Computed values

- monoclinic SnGe$_3$C$_2$ (No. 8), pressure: 8 GPa: DFT-PBEsol electronic density of states near the Fermi level (within about 0.2 eV) 0.268 states/eV per atom
- orthorhombic La$_2$Al$_3$Ga (No. 25): OFR2 (remark: doubtful) electronic density of states near the Fermi level (within about 0.2 eV) 0.606 states/eV per atom
- NiCu (Pmma): AM05 electronic density of states near the Fermi level (within about 0.2 eV) 1.288 states/eV per atom, average electron speed at the Fermi level 2.044 10⁵ m/s
- MgLuY (I4mm), on the lattice of MgLaY: BEEF-vdW (remark: doubtful: the average over energy may be far from the value at the Fermi level itself, and can even change the other way) electronic density of states near the Fermi level (within about 0.2 eV) 1.657 states/eV per atom
- hexagonal Mg$_2$PtSi (No. 194), constrained to the Mg$_2$PtAl lattice: r2SCAN-L electronic density of states near the Fermi level (within about 0.2 eV) 0.246 states/eV per atom
- cubic ScNi$_4$Cu (No. 216): HISS electronic density of states near the Fermi level (within about 0.2 eV) 0.402 states/eV per atom
- Ti2Al3 (P4/m): DFT-HSE06 electronic density of states near the Fermi level (within about 0.2 eV) 0.454 states/eV per atom
- rhombohedral La$_2$PtS (No. 166): DFT-PBEsol electronic density of states near the Fermi level (within about 0.2 eV) 0.738 states/eV per atom, average electron speed at the Fermi level 2.684 10⁵ m/s, G$_{VRH}$ 26.92 GPa, polycrystalline Young's modulus (Hill) 72.15 GPa, elastic modulus C$_{11}$ 112.0 GPa, elastic modulus C$_{12}$ 47.39 GPa
- tetragonal BaMg$_3$La$_2$ (No. 123): r2SCAN+SOC electronic density of states near the Fermi level (within about 0.2 eV) 0.924 states/eV per atom
- trigonal PdNi$_2$InSb (No. 156): mBEEF electronic density of states near the Fermi level (within about 0.2 eV) 0.495 states/eV per atom
- 1T-PdTe$_2$: MS1 electronic density of states near the Fermi level (within about 0.2 eV) 0.462 states/eV per atom, average electron speed at the Fermi level 6.734 10⁵ m/s
- orthorhombic TaTiN$_2$ (No. 36): HSEsol electronic density of states near the Fermi level (within about 0.2 eV) 0.448 states/eV per atom
- LaGa2 (Fd-3m): r2SCAN+SOC electronic density of states near the Fermi level (within about 0.2 eV) 0.516 states/eV per atom
- orthorhombic Nb$_2$MoSi$_6$ (No. 21): DFT (LDA) electronic density of states near the Fermi level (within about 0.2 eV) 0.340 states/eV per atom
- tetragonal Sc$_4$P$_3$Se (No. 139): DFT-PBEsol electronic density of states near the Fermi level (within about 0.2 eV) 0.229 states/eV per atom, G$_{VRH}$ 69.91 GPa, polycrystalline Young's modulus (Hill) 170.8 GPa, elastic modulus C$_{11}$ 245.2 GPa, elastic modulus C$_{12}$ 31.18 GPa, elastic modulus C$_{13}$ 32.06 GPa
- trigonal Pd$_2$CuSn$_2$ (No. 164): BEEF-vdW electronic density of states near the Fermi level (within about 0.2 eV) 0.277 states/eV per atom
- tetragonal CaGa$_3$Al$_4$ (No. 123): HSE12 electronic density of states near the Fermi level (within about 0.2 eV) 0.228 states/eV per atom
- C15 TaCr$_2$, under uniaxial strain of -1% in the [111] direction: DFT-HSE06 electronic density of states near the Fermi level (within about 0.2 eV) 0.527 states/eV per atom, ΔE vs. the undeformed cell 1.080 meV/atom, axial stress under uniaxial loading (tensile positive) -2.677 GPa
- orthorhombic Sr$_2$PdPtGe$_6$ (No. 38): TASK electronic density of states near the Fermi level (within about 0.2 eV) 0.311 states/eV per atom
- Cu2ZnPbSe4 (I-42m): DFT-HSE06 electronic density of states near the Fermi level (within about 0.2 eV) 0.096 states/eV per atom
- orthorhombic BaMnO$_2$ (No. 63): DFT-PBEsol electronic density of states near the Fermi level (within about 0.2 eV) 0.282 states/eV per atom, spin polarization ratio near the Fermi energy -36.45 %, G$_{VRH}$ 40.15 GPa, polycrystalline Young's modulus (Hill) 103.6 GPa, largest atomic spin magnetic moment 3.055 μB, Poisson's ratio from the Hill-averaged bulk and shear moduli 0.290
- L12 MnNi$_3$ (No. 221), under uniaxial strain of -1% in the [110] direction: optB88-vdW electronic density of states near the Fermi level (within about 0.2 eV) 1.096 states/eV per atom, average electron speed at the Fermi level 2.439 10⁵ m/s, spin polarization ratio near the Fermi energy 5.49 %, largest atomic spin magnetic moment 3.157 μB, ΔE vs. the undeformed cell 0.862 meV/atom, axial stress under uniaxial loading (tensile positive) -2.511 GPa [experiment: unstrained MnNi3 (Pm-3m): ordered moment 3.2 μB (for Mn, ordered alloy)]
- tetragonal Au$_2$Sn (No. 139): DFT-HSE06 electronic density of states near the Fermi level (within about 0.2 eV) 0.241 states/eV per atom, average electron speed at the Fermi level 13.17 10⁵ m/s
- tetragonal MoNiSi$_2$ (No. 129): r2SCAN+SOC electronic density of states near the Fermi level (within about 0.2 eV) 0.223 states/eV per atom
- tetragonal SrAg$_2$Ge$_2$ (No. 139), constrained to the SrNi$_2$Ge$_2$ lattice: DFT-HSE06 electronic density of states near the Fermi level (within about 0.2 eV) 0.231 states/eV per atom
- RuCuP (F-43m), on the lattice of RuPdP: BLYP electronic density of states near the Fermi level (within about 0.2 eV) 0.606 states/eV per atom, average electron speed at the Fermi level 5.427 10⁵ m/s
- FePt2Ni (P4/mmm), -2.25% uniaxial strain along [001], other dimensions held: DFT-HSE06 electronic density of states near the Fermi level (within about 0.2 eV) 0.265 states/eV per atom, spin polarization ratio near the Fermi energy -43.72 %, largest atomic spin magnetic moment 3.738 μB, ΔE vs. the undeformed cell 7.273 meV/atom, axial stress under uniaxial loading (tensile positive) -7.481 GPa
- rhombohedral NaHfS$_2$ (No. 166): LDA (VWN) electronic density of states near the Fermi level (within about 0.2 eV) 0.349 states/eV per atom, average electron speed at the Fermi level 5.858 10⁵ m/s
- tetragonal TiNb$_2$CN$_2$ (No. 107): DFT (LDA) electronic density of states near the Fermi level (within about 0.2 eV) 0.410 states/eV per atom
- hexagonal Cd$_2$LaZn$_3$ (No. 191), constrained to the Mg$_2$LaZn$_3$ lattice: MS2 electronic density of states near the Fermi level (within about 0.2 eV) 0.404 states/eV per atom
- monoclinic Rh$_3$PtGa$_2$ (No. 10), (001) biaxial strain, ε = +3%: DFT-PBEsol electronic density of states near the Fermi level (within about 0.2 eV) 0.731 states/eV per atom, ΔE vs. the undeformed cell 26.70 meV/atom, average in-plane stress (tensile positive) 9.541 GPa
- Sc2Ru3Pt (R-3m): DFT-r2SCAN electronic density of states near the Fermi level (within about 0.2 eV) 0.637 states/eV per atom, G$_{VRH}$ 75.60 GPa, polycrystalline Young's modulus (Hill) 201.7 GPa, elastic modulus C$_{11}$ 312.5 GPa, elastic modulus C$_{12}$ 192.0 GPa, elastic modulus C$_{13}$ 121.9 GPa